DFT results

* monoclinic HfO$_2$, N interstitial paired with a N interstitial, charge 0, C1 symmetry: HSE06 at r2SCAN's lattice length of the defect's N-N bond 1.109 angstrom
* Ir(111) (clean surface), N atom (bonded to N) of intact adsorbed N2, coverage 0.98 per nm²: r2SCAN+rVV10 N–N bond length 1.11 angstrom, Δz above the uppermost heavy atom of the adsorbate-free surface 3.2 angstrom